DFT results

compound & symmetry & functional & remark & result \\
\hline
Sc3AlGeO8 & Cm & optPBE-vdW & doubtful & direction-averaged hole mass mh (harmonic mean) 2.077 m0 \\
CdBeSe2 & I-42d & LDA & - & direction-averaged hole mass mh (harmonic mean) 0.349 m0 \\
MnCs2Cl4Br2 & I4/mmm & rSCAN & doubtful & direction-averaged hole mass mh (harmonic mean) 1.832 m0 \\
LiMgSeI & R3m & GGA-PBEsol & - & direction-averaged hole mass mh (harmonic mean) 0.627 m0; arithmetic mean of the Voigt and Reuss shear moduli 9.71 GPa; E_VRH 26.29 GPa; C11 51.12 GPa; C12 25.72 GPa \\
BaHN & I4mm & optB88-vdW & - & direction-averaged hole mass mh (harmonic mean) 0.707 m0; arithmetic mean of the Voigt and Reuss shear moduli 22.02 GPa; E_VRH 57.50 GPa; C11 96.80 GPa; C12 24.08 GPa \\
Al3AgCu2O6 & C2/m & LDA & doubtful & direction-averaged hole mass mh (harmonic mean) 1.408 m0 \\
BaCsSb & P4/nmm & GGA-PBEsol & - & direction-averaged hole mass mh (harmonic mean) 0.835 m0; arithmetic mean of the Voigt and Reuss shear moduli 5.03 GPa; E_VRH 13.34 GPa; C11 22.30 GPa; C12 3.41 GPa \\
potassium nitrite & Amm2 & GGA-PBEsol & - & direction-averaged hole mass mh (harmonic mean) 2.879 m0 \\
Pd2RbK3H4 & Amm2 & EV93 & - & direction-averaged hole mass mh (harmonic mean) 1.378 m0 \\
BiCaBa3Te2Br & Immm & r²SCAN & - & direction-averaged hole mass mh (harmonic mean) 0.376 m0; largest normal-mode wavenumber at the simulation cell's Brillouin-zone center 144.6 cm^-1 \\
Sb4Se4ICl3 & Cm & rVV10 & - & direction-averaged hole mass mh (harmonic mean) 0.494 m0; arithmetic mean of the Voigt and Reuss shear moduli 11.85 GPa; E_VRH 30.70 GPa; largest normal-mode wavenumber at the simulation cell's Brillouin-zone center 216.4 cm^-1; ΔE_mix vs. R-3m SbSeCl and R-3m SbSeI 3.738 meV atom⁻¹; Hill-averaged Poisson ratio 0.296 \\
Mg2BeHgTe4 & P-42m & HSE & - & direction-averaged hole mass mh (harmonic mean) 0.319 m0; arithmetic mean of the Voigt and Reuss shear moduli 18.25 GPa; E_VRH 47.93 GPa; largest normal-mode wavenumber at the simulation cell's Brillouin-zone center 410.3 cm^-1; ΔE_mix vs. P-43m Be3HgTe4 and P-43m Mg3HgTe4 13.89 meV atom⁻¹; Hill-averaged Poisson ratio 0.313 \\
YSeO & Cmce & r²SCAN & - & direction-averaged hole mass mh (harmonic mean) 0.399 m0 \\
TaAg2AsO6 & P-1 & GGA-PBEsol & doubtful & direction-averaged hole mass mh (harmonic mean) 2.487 m0 \\
CrRb2H5 & P4/mmm & HISS & not the ground state & direction-averaged hole mass mh (harmonic mean) 1.090 m0; arithmetic mean of the Voigt and Reuss shear moduli 14.41 GPa; E_VRH 35.07 GPa; C11 41.77 GPa; C12 3.63 GPa; C13 9.87 GPa \\
SrSiN2 & I-42d & r²SCAN & - & direction-averaged hole mass mh (harmonic mean) 1.252 m0; arithmetic mean of the Voigt and Reuss shear moduli 77.09 GPa; E_VRH 196.7 GPa; C11 317.7 GPa; C12 71.62 GPa \\
Ca2SrBaSb2O & I4mm & TASK & - & direction-averaged hole mass mh (harmonic mean) 0.339 m0 \\
SnSi5C6 & P3m1 & r²SCAN & - & direction-averaged hole mass mh (harmonic mean) 0.607 m0; arithmetic mean of the Voigt and Reuss shear moduli 169.4 GPa; E_VRH 398.8 GPa; C11 451.5 GPa; C12 101.0 GPa \\
SnCaSe2 & R-3m & GLLB-SC & - & direction-averaged hole mass mh (harmonic mean) 0.333 m0 \\
CdTiTeO6 & P312 & mTASK & doubtful & direction-averaged hole mass mh (harmonic mean) 1.728 m0 \\
Cd5HgS4Te2 & R3 & v2-sregTM & - & direction-averaged hole mass mh (harmonic mean) 0.242 m0 \\
Bi2MgO6 & C2/m & HISS+SOC & doubtful & direction-averaged hole mass mh (harmonic mean) 2.730 m0 \\
ordered Ga0.8Al0.2N & I-4 & r²SCAN & - & direction-averaged hole mass mh (harmonic mean) 0.457 m0 \\
In4Ba3O9 & R3 & mBEEF & doubtful & direction-averaged hole mass mh (harmonic mean) 1.689 m0 \\